formula; symmetry; theory; lowest ω_opt(Γ) (< 0 if imaginary) [cm^-1]
berndtite (SnS2); No. 164; HSE06+D3; 206.1